Computed values

[r²SCAN] AlNi2Y [P4/mmm]: in-plane ρλ product = 9.555 10⁻¹⁶ Ω m², ρλ along the c-axis = 8.523 10⁻¹⁶ Ω m²
[r²SCAN] MgRhCu2 [I4/mmm]: in-plane ρλ product = 12.14 10⁻¹⁶ Ω m², ρλ along the c-axis = 8.108 10⁻¹⁶ Ω m²
[r²SCAN] Zn3Sr [R-3m]: in-plane ρλ product = 9.821 10⁻¹⁶ Ω m², ρλ along the c-axis = 29.08 10⁻¹⁶ Ω m²
[r²SCAN] Ta2WV [P4/mmm]: in-plane ρλ product = 4.990 10⁻¹⁶ Ω m², ρλ along the c-axis = 5.341 10⁻¹⁶ Ω m²
[r²SCAN] GaZn2Rh [P4/mmm]: in-plane ρλ product = 8.113 10⁻¹⁶ Ω m², ρλ along the c-axis = 8.067 10⁻¹⁶ Ω m²
[r²SCAN] Ir2Ru [P-3m1]: in-plane ρλ product = 3.785 10⁻¹⁶ Ω m², ρλ along the c-axis = 5.036 10⁻¹⁶ Ω m²
[r²SCAN] CuIr2 [I4/mmm]: in-plane ρλ product = 7.252 10⁻¹⁶ Ω m², ρλ along the c-axis = 7.622 10⁻¹⁶ Ω m²
[r²SCAN] GaV2C [R-3m]: in-plane ρλ product = 12.09 10⁻¹⁶ Ω m², ρλ along the c-axis = 11.82 10⁻¹⁶ Ω m²
[GGA-PBEsol] Pd2CaSiAs [I4mm]: in-plane ρλ product = 17.80 10⁻¹⁶ Ω m², ρλ along the c-axis = 9.693 10⁻¹⁶ Ω m², isotropic Poisson ratio (VRH) = 0.348, longitudinal wave speed c_L in a polycrystal = 4.892 km/s, isotropic aggregate V_S = 2.360 km/s, Debye temperature from elastic wave velocities = 303.6 K
[r²SCAN] AgLa3 [P4/mmm]: in-plane ρλ product = 9.989 10⁻¹⁶ Ω m², ρλ along the c-axis = 15.74 10⁻¹⁶ Ω m²
[r²SCAN] SnZrHf [I4mm]: in-plane ρλ product = 42.04 10⁻¹⁶ Ω m², ρλ along the c-axis = 19.81 10⁻¹⁶ Ω m²
[r²SCAN] YLaSeP [R3m]: in-plane ρλ product = 17.81 10⁻¹⁶ Ω m²
[r²SCAN] ZnSc2La [P4mm]: in-plane ρλ product = 15.41 10⁻¹⁶ Ω m², ρλ along the c-axis = 23.41 10⁻¹⁶ Ω m²
[r²SCAN] NiPt2W [I4/mmm]: in-plane ρλ product = 9.766 10⁻¹⁶ Ω m², ρλ along the c-axis = 18.69 10⁻¹⁶ Ω m²
[LDA] ZnIrMg [I4mm]: in-plane ρλ product = 16.01 10⁻¹⁶ Ω m², ρλ along the c-axis = 11.84 10⁻¹⁶ Ω m²
[r²SCAN] PtAg3 [I4/mmm]: in-plane ρλ product = 11.87 10⁻¹⁶ Ω m², ρλ along the c-axis = 11.80 10⁻¹⁶ Ω m²
[WC] hcp magnesium [P63/mmc]: in-plane ρλ product = 9.756 10⁻¹⁶ Ω m², ρλ along the c-axis = 8.978 10⁻¹⁶ Ω m²
[r2SCAN+D3(BJ)] ZrYC2 [P4/mmm]: in-plane ρλ product = 9.739 10⁻¹⁶ Ω m², ρλ along the c-axis = 9.887 10⁻¹⁶ Ω m²
[LDA (VWN)] MgGa [R-3m]: in-plane ρλ product = 7.385 10⁻¹⁶ Ω m², ρλ along the c-axis = 8.270 10⁻¹⁶ Ω m²
[GGA-PBEsol] Mg2Zr2Zn [I4/mmm]: in-plane ρλ product = 11.33 10⁻¹⁶ Ω m², ρλ along the c-axis = 47.80 10⁻¹⁶ Ω m², isotropic Poisson ratio (VRH) = 0.288, longitudinal wave speed c_L in a polycrystal = 4.889 km/s, isotropic aggregate V_S = 2.666 km/s, Debye temperature from elastic wave velocities = 325.8 K
[r²SCAN] ZnAgAu2 [P4/mmm]: in-plane ρλ product = 8.317 10⁻¹⁶ Ω m², ρλ along the c-axis = 11.06 10⁻¹⁶ Ω m²
[r²SCAN] Sc2SiSe [R-3m]: in-plane ρλ product = 37.99 10⁻¹⁶ Ω m², ρλ along the c-axis = 52.19 10⁻¹⁶ Ω m²
[GGA-PBEsol] Ni2HfLaGe2 [P-3m1]: in-plane ρλ product = 18.97 10⁻¹⁶ Ω m², ρλ along the c-axis = 15.22 10⁻¹⁶ Ω m², isotropic Poisson ratio (VRH) = 0.272, longitudinal wave speed c_L in a polycrystal = 4.792 km/s, isotropic aggregate V_S = 2.680 km/s, Debye temperature from elastic wave velocities = 340.6 K
[LDA] rock-salt zirconium nitride [Fm-3m], -1.5% biaxial strain in the (111) plane: in-plane ρλ product = 6.699 10⁻¹⁶ Ω m², ρλ along the c-axis = 6.698 10⁻¹⁶ Ω m², E_strain = 7.052 meV atom⁻¹, direction-averaged in-plane stress σ_ip (positive for tension) = -6.851 GPa
[GGA-PBEsol] Al3NbTi2 [P-3m1]: in-plane ρλ product = 16.96 10⁻¹⁶ Ω m², ρλ along the c-axis = 13.98 10⁻¹⁶ Ω m², isotropic Poisson ratio (VRH) = 0.302, longitudinal wave speed c_L in a polycrystal = 6.535 km/s, isotropic aggregate V_S = 3.478 km/s, Debye temperature from elastic wave velocities = 458.4 K
[AM05] SrCaPtAl [R3m]: in-plane ρλ product = 13.90 10⁻¹⁶ Ω m², ρλ along the c-axis = 19.76 10⁻¹⁶ Ω m²
[GGA-PBEsol] AlCuHf [P4/nmm]: in-plane ρλ product = 10.67 10⁻¹⁶ Ω m², ρλ along the c-axis = 17.93 10⁻¹⁶ Ω m², isotropic Poisson ratio (VRH) = 0.344, longitudinal wave speed c_L in a polycrystal = 4.425 km/s, isotropic aggregate V_S = 2.155 km/s, Debye temperature from elastic wave velocities = 284.2 K
[GGA-PBEsol] AlZnIr2 [P4/mmm]: in-plane ρλ product = 10.54 10⁻¹⁶ Ω m², ρλ along the c-axis = 12.47 10⁻¹⁶ Ω m², isotropic Poisson ratio (VRH) = 0.288, longitudinal wave speed c_L in a polycrystal = 5.211 km/s, isotropic aggregate V_S = 2.843 km/s, Debye temperature from elastic wave velocities = 398.0 K
[GGA-PBEsol] YRh2Zn3 [P6/mmm]: in-plane ρλ product = 14.64 10⁻¹⁶ Ω m², ρλ along the c-axis = 8.930 10⁻¹⁶ Ω m², isotropic Poisson ratio (VRH) = 0.331, longitudinal wave speed c_L in a polycrystal = 4.923 km/s, isotropic aggregate V_S = 2.473 km/s, Debye temperature from elastic wave velocities = 326.5 K
[GGA-PBEsol] RhScLaSi2 [I-4m2]: in-plane ρλ product = 20.41 10⁻¹⁶ Ω m², ρλ along the c-axis = 28.32 10⁻¹⁶ Ω m², isotropic Poisson ratio (VRH) = 0.342
[GGA-PBEsol] Hf2V3Rh [R-3m]: in-plane ρλ product = 20.14 10⁻¹⁶ Ω m², ρλ along the c-axis = 15.28 10⁻¹⁶ Ω m², isotropic Poisson ratio (VRH) = 0.337, longitudinal wave speed c_L in a polycrystal = 5.078 km/s, isotropic aggregate V_S = 2.517 km/s, Debye temperature from elastic wave velocities = 335.6 K
[PBEsol+D3(BJ)] body-centered tetragonal indium, -2% uniaxial strain along [001]: in-plane ρλ product = 6.479 10⁻¹⁶ Ω m², ρλ along the c-axis = 6.455 10⁻¹⁶ Ω m²